* free pair of neutral technetium and silver atoms, lowest electronic state found, unrestricted calculation: scalar-relativistic MP2 (remark: less sure, as one determinant describes the pair poorly; unlike r2SCAN's) net number of unpaired spins (1.4 Å apart) 0.00, net number of unpaired spins (2.4 Å apart) 6
* free pair of neutral titanium and lanthanum atoms, lowest electronic state found, unrestricted calculation: scalar-relativistic LDA (remark: unlike r2SCAN's) net number of unpaired spins (2.2 Å apart) 1
* an isolated pair of neutral Sc and Ba atoms, lowest electronic state found, spin-unrestricted: scalar-relativistic r2SCAN net number of unpaired spins (0.7 Å apart) 1, net number of unpaired spins (0.8 Å apart) 1, net number of unpaired spins (0.9 Å apart) 1, net number of unpaired spins (1 Å apart) 3, net number of unpaired spins (1.1 Å apart) 3, net number of unpaired spins (1.2 Å apart) 5
* free pair of neutral scandium and krypton atoms, lowest electronic state found, unrestricted calculation: scalar-relativistic r2SCAN (remark: spin-contaminated, so the true ground state's may differ) net number of unpaired spins (2.2 Å apart) 1, net number of unpaired spins (2.4 Å apart) 1, net number of unpaired spins (2.6 Å apart) 1, net number of unpaired spins (2.8 Å apart) 1, net number of unpaired spins (3 Å apart) 1, net number of unpaired spins (3.25 Å apart) 1
* free pair of neutral fluorine and zirconium atoms, lowest electronic state found, unrestricted calculation: scalar-relativistic PBE0 (remark: unlike r2SCAN's) net number of unpaired spins (1.2 Å apart) 1, net number of unpaired spins (1.5 Å apart) 1, net number of unpaired spins (1.6 Å apart) 1
* free pair of neutral aluminum and indium atoms, lowest electronic state found, unrestricted calculation: scalar-relativistic r2SCAN net number of unpaired spins (1.8 Å apart) 2, net number of unpaired spins (2 Å apart) 2, net number of unpaired spins (2.2 Å apart) 2, net number of unpaired spins (2.4 Å apart) 2
* free pair of neutral silicon and argon atoms, lowest electronic state found, unrestricted calculation: scalar-relativistic Hartree-Fock (remark: unlike r2SCAN's) net number of unpaired spins (0.15 Å apart) 2, net number of unpaired spins (0.45 Å apart) 2, net number of unpaired spins (0.5 Å apart) 2, net number of unpaired spins (0.6 Å apart) 2, net number of unpaired spins (0.7 Å apart) 2, net number of unpaired spins (0.8 Å apart) 2
* free pair of neutral calcium and nickel atoms, lowest electronic state found, unrestricted calculation: scalar-relativistic LDA (remark: unlike r2SCAN's) net number of unpaired spins (0.4 Å apart) 0.00
* free pair of neutral cadmium and iodine atoms, lowest electronic state found, unrestricted calculation: scalar-relativistic r2SCAN net number of unpaired spins (0.8 Å apart) 3, net number of unpaired spins (0.9 Å apart) 1, net number of unpaired spins (1 Å apart) 1, net number of unpaired spins (1.1 Å apart) 1, net number of unpaired spins (1.2 Å apart) 1, net number of unpaired spins (1.3 Å apart) 1
* free pair of neutral iron and palladium atoms, lowest electronic state found, unrestricted calculation: scalar-relativistic r2SCAN net number of unpaired spins (1.3 Å apart) 2, net number of unpaired spins (1.4 Å apart) 4, net number of unpaired spins (1.5 Å apart) 4, net number of unpaired spins (1.6 Å apart) 4, net number of unpaired spins (1.8 Å apart) 4, net number of unpaired spins (2 Å apart) 4
* free pair of neutral calcium and silver atoms, lowest electronic state found, unrestricted calculation: scalar-relativistic ωB97M-V (remark: unlike r2SCAN's) net number of unpaired spins (0.6 Å apart) 1
* free pair of neutral helium and cesium atoms, lowest electronic state found, unrestricted calculation: scalar-relativistic Hartree-Fock (remark: unlike r2SCAN's) net number of unpaired spins (0.15 Å apart) 3
* free pair of neutral iron and rhodium atoms, lowest electronic state found, unrestricted calculation: scalar-relativistic Hartree-Fock (remark: unlike r2SCAN's) net number of unpaired spins (0.6 Å apart) 3
* an isolated pair of neutral Zn and Hg atoms, lowest electronic state found, spin-unrestricted: scalar-relativistic LDA (remark: unlike r2SCAN's) net number of unpaired spins (1.3 Å apart) 0.00
* free pair of neutral krypton and rhenium atoms, lowest electronic state found, unrestricted calculation: scalar-relativistic r2SCAN net number of unpaired spins (3.75 Å apart) 5
* free pair of neutral beryllium and germanium atoms, lowest electronic state found, unrestricted calculation: scalar-relativistic ωB97M-V (remark: unlike r2SCAN's) net number of unpaired spins (1.1 Å apart) 0.00, net number of unpaired spins (1.2 Å apart) 0.00
* an isolated pair of neutral Sc and Mo atoms, lowest electronic state found, spin-unrestricted: scalar-relativistic r2SCAN net number of unpaired spins (0.6 Å apart) 1, net number of unpaired spins (0.7 Å apart) 1, net number of unpaired spins (0.8 Å apart) 1, net number of unpaired spins (0.9 Å apart) 1, net number of unpaired spins (1 Å apart) 1, net number of unpaired spins (1.1 Å apart) 1
* an isolated pair of neutral Sr and Tc atoms, lowest electronic state found, spin-unrestricted: scalar-relativistic PBE0 (remark: unlike r2SCAN's) net number of unpaired spins (0.35 Å apart) 3
* free pair of neutral magnesium and niobium atoms, lowest electronic state found, unrestricted calculation: scalar-relativistic r2SCAN net number of unpaired spins (0.2 Å apart) 3, net number of unpaired spins (0.25 Å apart) 1, net number of unpaired spins (0.3 Å apart) 1, net number of unpaired spins (0.35 Å apart) 1, net number of unpaired spins (0.4 Å apart) 1, net number of unpaired spins (0.45 Å apart) 3
* free pair of neutral scandium and tin atoms, lowest electronic state found, unrestricted calculation: scalar-relativistic r2SCAN net number of unpaired spins (0.3 Å apart) 1, net number of unpaired spins (0.35 Å apart) 3, net number of unpaired spins (0.4 Å apart) 3, net number of unpaired spins (0.45 Å apart) 3, net number of unpaired spins (0.5 Å apart) 3, net number of unpaired spins (0.6 Å apart) 3
* free pair of neutral neon and yttrium atoms, lowest electronic state found, unrestricted calculation: scalar-relativistic r2SCAN net number of unpaired spins (1.1 Å apart) 1, net number of unpaired spins (1.2 Å apart) 1, net number of unpaired spins (1.3 Å apart) 1, net number of unpaired spins (1.4 Å apart) 1, net number of unpaired spins (1.5 Å apart) 1, net number of unpaired spins (1.6 Å apart) 1
* an isolated pair of neutral N and K atoms, lowest electronic state found, spin-unrestricted: scalar-relativistic r2SCAN net number of unpaired spins (0.1 Å apart) 2, net number of unpaired spins (0.125 Å apart) 2, net number of unpaired spins (0.15 Å apart) 2, net number of unpaired spins (0.2 Å apart) 2, net number of unpaired spins (0.25 Å apart) 2, net number of unpaired spins (0.3 Å apart) 2
* free pair of neutral cesium and bismuth atoms, lowest electronic state found, unrestricted calculation: scalar-relativistic ωB97M-V (remark: unlike r2SCAN's) net number of unpaired spins (0.7 Å apart) 4
* free pair of neutral arsenic and lead atoms, lowest electronic state found, unrestricted calculation: scalar-relativistic Hartree-Fock (remark: unlike r2SCAN's) net number of unpaired spins (0.4 Å apart) 3